DFT results

When tetragonal Mg2TiAu3 (101) [P4/mmm] (12.0 Å thick film) is calculated with PET-OMat-S (machine-learned potential), the γ_surf is 1.15 J m-2. When orthorhombic Sc3BiTe2 (001) [Immm] (6.2 Å thick film) is calculated with PBEsol, the γ_surf is 0.82 J m-2.